r²SCAN gives a Ga atom (bonded to 4 O; 2.20 Å from the defect) at an O vacancy holding one H (charge +1; as H on metal; the missing O was bonded to 1 In, 1 Ga and 1 Zn; nearest metals Zn at 1.8 Å, Ga at 2.2 Å, In at 2.2 Å, Ga at 3.2 Å and Zn at 3.7 Å) in low-density a-InGaZnO4 (ρ = 4.75 g/cm³) (remark: such values missed their lab check; a learned potential made the glass) a quadrupole coupling C_Q of ⁷¹Ga of 22.3 MHz and a field-gradient asymmetry η of 0.79. LAK on r2SCAN geometries predicts that a Ga atom (bonded to 5 O; 3.06 Å from the defect) at interstitial H (charge -1; as a hydroxyl; nearest metals Ga at 2.4 Å, Ga at 2.7 Å, Ga at 2.8 Å, Ga at 2.9 Å and Ga at 3.1 Å) in Ga2O3 (amorphous) (remark: such values missed their lab check; a learned potential made the glass; metals trap two of the electrons, and in HSE06 such forms are almost never as stable as charge +1) has a quadrupole coupling C_Q of ⁷¹Ga of 11.1 MHz.